HSE06+D3(BJ) run on PtHfSe3Te (Cm), 2D sheet, number of layers: 2 finished: calculated band gap = 0.3 eV
DFT-r2SCAN run on Ni2Ir5Fe2 (C2/m), (110) facet, t_film = 10.6 Å (remark: not the ground state) finished: γ_surf = 2.9 J/m²
vdW-DF-cx run on ZnSr2LaBa (Cmcm) (remark: doubtful: it includes the strain energy of another functional's geometry) finished: E_form = 0.0 eV per atom
DFT-HSE06 run on NbTiZr4N6 (P3m1) finished: density of electronic states g(E) within roughly 0.4 eV on either side of the Fermi level = 0.319 states/eV per atom
DFT-r2SCAN run on monoclinic indium tantalate, H-for-O substitution (H_O) (next to 1 In and 2 Ta), 3.12% H-doped finished: net magnetic moment of the simulation cell (spin only) = 1 μ_B, largest local magnetic moment (spin contribution) = 0.136 μ_B
DFT (LDA) run on AuPdMg3 (Cmcm), (110) facet, t_film = 9.0 Å (remark: doubtful: it includes the strain energy of another functional's geometry) finished: γ_surf = 1.3 J/m²
DFT-r2SCAN run on PdCs2TeO6 (P-3m1), (11-20) facet, t_film = 12.8 Å finished: calculated smallest valence-to-conduction band gap at the same k-point = 2.031 eV
rev-vdW-DF2 run on PtSn2Se6 (R-3), 2D sheet, number of layers: 2 finished: valence band maximum below the vacuum level = 6.1 eV